Simulation summary

According to DFT (PBE), the (001) facet of t-LaNbO<sub>4</sub> (8.8 Å thick layer) has a surface energy of 0.62 J/m². At the HSE06@PBE level, InGaAl6As8 (space group Imm2) shows a calculated band gap of 1.77 eV.